Formula	Space group	Theory	Result
Cu3MoO3F3	R3	r²SCAN	in-plane (ab) hole effective mass 21 mₑ; m_h* along c 20 mₑ
CaBi2F8	C2/m	r²SCAN	effective hole mass along a direction 11° from the a axis 1.4 mₑ; b-axis hole mass m_h,b 2.2 mₑ; hole eff. mass (11° from ab-plane normal) 4.7 mₑ
C14H12BF2NO2	Cc	r2SCAN+rVV10	hole effective mass at 5 degrees from the crystallographic c direction 2.9 mₑ; hole effective mass at 5° from the normal to the bc plane 28 mₑ
braggite PdPt3S4	-	r²SCAN	in-plane (ab) hole effective mass 0.65 mₑ; m_h* along c 10 mₑ
CsK5F6	C2/m	r²SCAN	m_h* along [10−1] 8.3 mₑ; m_h* along [101] 44 mₑ
C19H15NO4	P-1	r2SCAN+rVV10	hole mass 11° off [110] 4.6 mₑ; m_h* along [1−10] 17 mₑ; hole eff. mass (2° from ab-plane normal) 49 mₑ
C13H9Cu2IN4	P2_1/m	r2SCAN+rVV10	b-axis hole mass m_h,b 3.6 mₑ; hole effective mass at 3 degrees from the crystallographic c direction 7.3 mₑ; hole effective mass at 3° from the normal to the bc plane 19 mₑ
BaCaRu2O8	R-3	r²SCAN	in-plane (ab) hole effective mass 9.2 mₑ
FrFeCr2O8	P-3	r2SCAN+U	in-plane (ab) hole effective mass 5.8 mₑ; m_h* along c 13 mₑ
C12H18N6O	C2/c	r2SCAN+rVV10	effective hole mass along a direction 21° from the a axis 0.87 mₑ; hole mass 13° off [101] 3.0 mₑ
CaGe(BO3)2	C2/c	r²SCAN	hole effective mass at 8° from the normal to the bc plane 2.6 mₑ; b-axis hole mass m_h,b 4.3 mₑ; hole effective mass at 8 degrees from the crystallographic c direction 17 mₑ
RbO3	P21/c	r²SCAN	b-axis hole mass m_h,b 9.5 mₑ; hole effective mass at 6 degrees from the crystallographic c direction 10 mₑ; hole effective mass at 6° from the normal to the bc plane 43 mₑ
C20H10O18Sm2	P-1	r2SCAN+rVV10	hole effective mass at 2° from the b axis 4.6 mₑ
Y3TiO5(OH)3	P2_1/m	r²SCAN	b-axis hole mass m_h,b 0.93 mₑ; hole mass 12° off [101] 13 mₑ; hole mass 16° off [10−1] 46 mₑ
Sr2TeO5	Cmcm	r²SCAN	a-axis hole mass m_h,a 2.4 mₑ; m_h* along c 17 mₑ
In2HfF6	P-3m1	r²SCAN	in-plane (ab) hole effective mass 0.24 mₑ; m_h* along c 2.8 mₑ
Tl3Sr2PaTe6	C2/m	r2SCAN+rVV10	hole eff. mass (18° from ab-plane normal) 0.40 mₑ; b-axis hole mass m_h,b 0.65 mₑ; effective hole mass along a direction 18° from the a axis 0.67 mₑ
RbNaPbCl6	P312	r2SCAN+rVV10	in-plane (ab) hole effective mass 41 mₑ; m_h* along c 12 mₑ
Ca2(BO3)Cl	P2_1/c	r²SCAN	b-axis hole mass m_h,b 3.1 mₑ; hole effective mass perpendicular to the ab plane 9.1 mₑ; a-axis hole mass m_h,a 9.7 mₑ
CsSbF6	R-3	r²SCAN	in-plane (ab) hole effective mass 25 mₑ
NaSrGaP2	C2/m	r2SCAN+rVV10	b-axis hole mass m_h,b 0.20 mₑ; hole eff. mass (5° from ab-plane normal) 1.4 mₑ; effective hole mass along a direction 5° from the a axis 14 mₑ
Li4Sn3S8	R-3m	r²SCAN	in-plane (ab) hole effective mass 1.2 mₑ; m_h* along c 2.5 mₑ
RbKH2	R-3m	r²SCAN	in-plane (ab) hole effective mass 1.5 mₑ; m_h* along c 1.2 mₑ
Rb4HoTm3Se8	R-3m	r2SCAN+rVV10	in-plane (ab) hole effective mass 0.49 mₑ; m_h* along c 3.6 mₑ
NaTlTiCl6	P312	r2SCAN+rVV10	in-plane (ab) hole effective mass 0.75 mₑ; m_h* along c 0.80 mₑ
C3H9AlCl3P	P2_1/m	r2SCAN+rVV10	m_h* along c 0.79 mₑ; hole effective mass along a* 20 mₑ; b-axis hole mass m_h,b 22 mₑ
PdReCl6	C2/m	r2SCAN+rVV10	m_h* along c 1.7 mₑ; hole effective mass along a* 3.0 mₑ
AgB12H12	P-1	r2SCAN+rVV10	hole mass 5° off the (010) normal 3.2 mₑ; effective hole mass along a direction 5° from the a axis 8.2 mₑ
Cu2ZnF8	P4/mcc	r²SCAN	in-plane (ab) hole effective mass 4.8 mₑ; m_h* along c 9.8 mₑ
columbite-type NiV2O6	Pbcn	r2SCAN+U	m_h* along c 2.3 mₑ; a-axis hole mass m_h,a 3.4 mₑ; b-axis hole mass m_h,b 3.8 mₑ
Zn2As2O7	C2/c	r²SCAN	b-axis hole mass m_h,b 0.88 mₑ; hole mass 15° off [101] 1.4 mₑ; hole mass 4° off [10−1] 8.0 mₑ
HgC4N3H5Cl2	P2_1/m	r2SCAN+rVV10	b-axis hole mass m_h,b 0.79 mₑ; hole mass 21° off [101] 3.5 mₑ; hole mass 13° off [10−1] 6.3 mₑ